DFT results

chlorinated monoclinic HfO2(-111) (2.3 terminal Cl nm⁻², 6.9 bridging Cl nm⁻²), one impact of a neutral 15 eV Ar atom, impinging along the normal, 0.1 Å off the middle of the widest gap between top atoms, lateral distances 0.14 Å to O sitting 0.6 Å below the top and 1.89 Å to Hf sitting 0.1 Å below the top, 0 K slab by r2SCAN molecular dynamics (remark: not checked against measurements; one trajectory, not a mean) => number of the slab's bonds left broken 0.00
a shorted capacitor of tetragonal (P4mm) PbTiO3 (001) between Cr(001) electrodes, 16 cation planes thick, ending in TiO2 below and PbO above, bcc Cr strained to fit the film, abrupt single-domain model, polarized away from the top interface by RPBE on r2SCAN+rVV10 geometries (remark: the same calculation in HSE06 missed its lab check; sensitive to the k-mesh; carriers spilled into the film in r2SCAN+rVV10, so barriers and fields reflect a pinned band edge, not the interface) => electron barrier (interface that the polarization points away from) -0.10 eV, electron barrier (interface that the polarization points toward) -0.19 eV, hole barrier (interface that the polarization points away from) 1.86 eV, hole barrier (interface that the polarization points toward) 1.94 eV
transition state for gas-phase oxidative addition of HF to Ru(CO)4 to give RuHF(CO)4, singlet reaction channel by ωB97X-D3(BJ) => F-H distance (breaking bond) 1.28 Å, F-H Mayer bond order (breaking bond) 0.34, Ru-F distance (forming bond) 2.16 Å, Ru-F Mayer bond order (forming bond) 0.34, Ru-H distance (forming bond) 1.70 Å, Ru-H Mayer bond order (forming bond) 0.53
aqueous reaction of water with the InAs model cluster In(OH)2(H2O)-AsH2 that breaks the In–As bond, with 1 more explicit water, in pure H2O, by hydrolysis by LC-ωPBE-D3(BJ)/SMD//B3LYP-D4 (remark: this method missed its lab check; the change with temperature is unreliable; the metal has fewer neighbors than in many solids, so may react far more easily than its film; the metal may hold too few waters; ωB97M-V's barriers on metals are below measured ones) => log10 of the Eyring rate per bond in s⁻¹ (80 °C, in pure water) -1.3, log10 of the Eyring rate per bond in s⁻¹ (160 °C, in pure water) 0.0
alpha-cristobalite SiO2 (101) surface carrying 4.9 × 10¹⁴ single silanols/cm², band of the torsion of OH bonded to Si (the lower in wavenumber of 2 such; one mode per cell) at the reacting site after the step O-Ru(C5H5)(CO)2* + H2O → O-Ru(OH)(CO)2* + CpH (earlier: RuCpEt(CO)2 binds at O-H and loses Et as C2H6), computational cell 1.6 nm² in area by r2SCAN+rVV10 (remark: such values missed their lab check in r2SCAN+rVV10; the product may have lower forms; less sure, as it couples to atoms that were held) => harmonic wavenumber 558 cm-1, harmonic wavenumber with D in place of H 407 cm-1
HZO in Pc, Rh_{Hf} center, total spin moment of 0 μB in the -1 charge state and 1 μB in the -2 charge state by DD-r2SCAN => mass-weighted displacement ΔQ between the charge states (-1/-2) 3.01 amu^½ Å, largest displacement of an atom between the charge states (-1/-2) 0.36 Å
BCl3(ads) on clean Ru(10-10), molecular adsorption, coverage 1.09 nm⁻² by r2SCAN+rVV10 (remark: at best metastable, as a reacted form is lower in r2SCAN+rVV10) => deformation energy of the surface 0.15 eV, deformation energy of the adsorbate 2.87 eV, interaction energy of the deformed adsorbate and surface -5.62 eV, nonlocal dispersion term of the adsorption energy -0.60 eV, zero-point energy change on adsorption -0.03 eV, highest harmonic wavenumber of the adsorbate 575 cm-1
Σ59 (553)[1-10] symmetric tilt grain boundary in rock-salt HfN by PBEsol + SOC + Landauer transport (remark: the same calculation in r2SCAN missed its lab check on pure metals' clean boundaries; a lower structure may exist; may depend on the cell's size) => specific resistance 3.16 fΩ m², mean electron reflection probability 78.5 %, Landauer conductance per area 0.2485 ×10¹⁵ S/m²